## Rb2LaSb4O12F in C2/m
r2SCAN+rVV10 results
magnetic moment: 0.00 μB/atom

## Er₆MgGe₂S₁₄ in No. 143
r2SCAN meta-GGA results
remark: 4f moments left out
magnetic moment: 0.00 μB/atom

## LaMgB₅O₁₀ in No. 14
r2SCAN meta-GGA results
magnetic moment: 0.00 μB/atom

## Hf₃Re₃N in No. 227
r2SCAN meta-GGA results
magnetic moment: 0.00 μB/atom

## Ni4FeO5 in I4/m
r2SCAN meta-GGA results
magnetic moment: 0.00 μB/atom

## Cu₁₇AlP₉ in No. 25
r2SCAN meta-GGA results
magnetic moment: 0.00 μB/atom

## Au₂Zr₅N₄ in No. 164
r2SCAN meta-GGA results
magnetic moment: 0.00 μB/atom

## Li₄Mn₃Si₂ in No. 6
DFT (PBEsol) results
remark: the magnetic order is undecided
magnetic moment: 0.00 μB/atom

## Chevrel-phase LaMo₆Se₈
r2SCAN meta-GGA results
remark: the magnetic order is undecided
magnetic moment: 0.05 μB/atom

## NdCo₄B₄ in No. 86
r2SCAN meta-GGA results
remark: 4f moments left out; the magnetic order is undecided
magnetic moment: 0.00 μB/atom

## BaLu₂S₄ in No. 63
r2SCAN meta-GGA results
magnetic moment: 0.00 μB/atom

## LiCuZn₂Ga₂Si₆S₆ in No. 12
r2SCAN+rVV10 results
magnetic moment: 0.00 μB/atom

## orthorhombic CaZrO₃
r2SCAN meta-GGA results
magnetic moment: 0.00 μB/atom

## Ba₄Ru₆O₁₉ in No. 197
SCAN results
magnetic moment: 0.00 μB/atom

## LaYN₂ in No. 129
r2SCAN+rVV10 results
magnetic moment: 0.00 μB/atom

## K₂Os₂O₉ in No. 2
r2SCAN meta-GGA results
magnetic moment: 0.00 μB/atom

## Al₂Te₃ in No. 136
r2SCAN meta-GGA results
magnetic moment: 0.00 μB/atom

## Li2MgSiC2 in I-42d
r2SCAN meta-GGA results
magnetic moment: 0.00 μB/atom

## Cd4SeS3 in Pmn21
r2SCAN+rVV10 results
magnetic moment: 0.00 μB/atom

## Ba₄Pd₂TiO₈ in No. 71
HSE06 hybrid DFT results
magnetic moment: 0.00 μB/atom

## Mg₃Pt₃Au₂B in No. 189
revTPSS results
magnetic moment: 0.00 μB/atom

## Al(PO₃NH₃)(SO₄) in No. 143
r2SCAN+rVV10 results
magnetic moment: 0.00 μB/atom

## ordered V₃Ge₀.₅Si₀.₅ in No. 200
r2SCAN meta-GGA results
remark: the magnetic order is undecided
magnetic moment: 0.17 μB/atom

## TiW₄ in No. 139
r2SCAN meta-GGA results
magnetic moment: 0.00 μB/atom